PBEsol gives the (10-10) facet of AlMn3Nb2 (P63/mmc) (4.2 Å film) a density of states within about 0.2 eV of the Fermi level of 1.417 states/eV per atom, a spin polarisation near the Fermi level of -13.16 % and a largest spin moment on one atom of 3.106 μB. vdW-DF3-opt2 gives Cu4La3Ru2 (C2/m) a density of states within about 0.2 eV of the Fermi level of 0.654 states/eV per atom.